{"compound": "monoclinic HfO2(001) (aminated, bridging NH2: 3.8 nm⁻², bridging OH: 3.8 nm⁻²)", "system": "MoOCl4 adsorbed, surface cell area 1.06 nm²", "method": "r2SCAN+rVV10", "remark": "the slab has a lower form", "minimum Mo(molecule)–O(surface) distance [Å]": 1.93, "minimum Cl(molecule)–Hf(surface) distance [Å]": 2.76, "minimum Cl(molecule)–H(surface) distance [Å]": 2.22, "Δd_max(Mo–Cl)/d_0 upon adsorption [%]": 11, "net Bader charge on the adsorbed molecule [e]": -0.32}